Compound, System, Functional, Remark, Result
CH3O* on Al/Cu-terminated θ-CuAl2(101), 1.41 nm² surface supercell, r2SCAN+rVV10//rev-vdW-DF2, not checked against measurements; lies above a mixture of thinner and denser layers in rev-vdW-DF2, "Ē_f per adsorbate (θ = 2.8 nm⁻², zero of energy: CH4(g), H2O(g), H2(g)) -0.19 eV"
Al-terminated Ni2Al3(10-11) with an adlayer of Ni atoms, 1.21 nm² surface supercell, rev-vdW-DF2, not checked against measurements, "E_form per adsorbate (mean, 20.7 nm⁻², μ_Ni = bulk Ni) -0.03 eV"
adlayer of HfCp on Hf/N-terminated HfN(100), 1.54 nm² surface supercell, r2SCAN+rVV10//rev-vdW-DF2, "not checked against measurements; may be too high, as it was run without spin", "mean formation energy per adsorbate at 2.6 per nm², against Hf(s), CH4(g) and H2(g) 4.41 eV; mean formation energy per adsorbate at 3.9 per nm², against Hf(s), CH4(g) and H2(g) 4.61 eV; mean formation energy per adsorbate at 4.5 per nm², against Hf(s), CH4(g) and H2(g) 4.81 eV; mean formation energy per adsorbate at 5.2 per nm², against Hf(s), CH4(g) and H2(g) 5.16 eV"
OH on RuAl(110) with mixed Al/Ru termination, 1.01 nm² surface supercell, optB88-vdW//rev-vdW-DF2, not checked against measurements; the surface itself rearranges; at best metastable in rev-vdW-DF2; lies above a mixture of thinner and denser layers in rev-vdW-DF2, "average formation energy per adsorbate with respect to H2O and H2 gases, 11.8 adsorbates/nm² -0.75 eV"
atomic silicon adsorbed as a layer on Ir(100), 1.19 nm² surface supercell, RPBE//rev-vdW-DF2, lies above a mixture of thinner and denser layers in rev-vdW-DF2, "average formation energy per adsorbate with respect to SiH4 and H2 gases, 8.4 adsorbates/nm² -1.54 eV"
"atomic hydrogen adsorbed on ZrAl3(110) (D0_23 structure, Al termination)", 1.47 nm² surface supercell, r2SCAN+rVV10//rev-vdW-DF2, not checked against measurements; the surface itself rearranges, "adsorbate formation energy averaged over the layer, 23.8 nm⁻², with the chemical potential set by H2(g) -0.05 eV"
Rh(100) bearing an acac adlayer, "1.16 nm² cell, acac: acetylacetonate", r2SCAN+rVV10//rev-vdW-DF2, not checked against measurements, "Ē_f per adsorbate (θ = 0.9 nm⁻², zero of energy: CH4(g), H2O(g), H2(g)) 4.02 eV; Ē_f per adsorbate (θ = 1.7 nm⁻², zero of energy: CH4(g), H2O(g), H2(g)) 3.84 eV; Ē_f per adsorbate (θ = 2.6 nm⁻², zero of energy: CH4(g), H2O(g), H2(g)) 4.15 eV; Ē_f per adsorbate (θ = 3.4 nm⁻², zero of energy: CH4(g), H2O(g), H2(g)) 4.66 eV; Ē_f per adsorbate (θ = 4.3 nm⁻², zero of energy: CH4(g), H2O(g), H2(g)) 5.20 eV"
adlayer of Me-amd on Al/Cu-terminated η2-CuAl(001) (axes b < c < a), "1.48 nm² cell, Me-amd: N,N'-dimethylacetamidinate", r2SCAN+rVV10//rev-vdW-DF2, "not checked against measurements; a forced packing, past saturation", "Ē_f per adsorbate (θ = 4.1 nm⁻², zero of energy: CH4(g), NH3(g), H2(g)) 3.57 eV"